Computed values

According to PBEsol, SnCuAg$_{2}$ [No. 11] ([001] axis strained uniaxially by -0.5%) has a longest distance from Cu to its first shell of neighbours of 3.010 Å and a mean transverse strain of 0.227 %.
At the PBE level, Au2Cu2In3Sn [Pmm2] (+0.5% biaxial strain in the (001) plane) shows a longest distance from Cu to its first shell of neighbours of 2.901 Å and a strain normal to the (001) plane of -0.470 %.
According to PBEsol, Al$_{2}$CuNi [No. 10] (-0.5% biaxial strain parallel to (001)) has a longest distance from Cu to its first shell of neighbours of 2.709 Å and a strain normal to the (001) plane of 0.314 %.
According to PBE, Sn$_{2}$Cu$_{2}$AgPd$_{3}$ [No. 6] (-0.8% biaxial strain parallel to (001)) has a longest distance from Cu to its first shell of neighbours of 3.165 Å and a strain normal to the (001) plane of 1.013 %.
At the PBEsol level, Sn$_{2}$CuAu [No. 44] ([010] axis strained uniaxially by -0.5%) shows a longest distance from Cu to its first shell of neighbours of 2.835 Å and a mean transverse strain of 0.143 %.
According to PBEsol, InCo$_{2}$CuO$_{4}$ [No. 12] (+1% biaxial strain parallel to (001)) has a longest distance from Cu to its first shell of neighbours of 2.072 Å and a strain normal to the (001) plane of -0.897 %.
At the r2SCAN level, Sn$_{2}$Cu$_{3}$Ni$_{3}$ [No. 6] ([100] axis strained uniaxially by +1%) shows a longest distance from Cu to its first shell of neighbours of 2.880 Å and a mean transverse strain of -0.362 %.
According to PBE, Al$_{8}$Cu$_{2}$PtRu [No. 5] (+0.5% biaxial strain parallel to (001)) has a longest distance from Cu to its first shell of neighbours of 2.644 Å and a strain normal to the (001) plane of -0.623 %.